First-principles data

NbSi2 in P6222, H trapped at a vacancy of Nb, H next to 2 Si and 1 Nb by r2SCAN → smallest ħω of the three localized H modes in a rigid host lattice 90 meV, ħω_2 of H in the frozen host (ω_1 ≤ ω_2 ≤ ω_3) 101 meV, highest of the three localised-mode energies of hydrogen (frozen host) 169 meV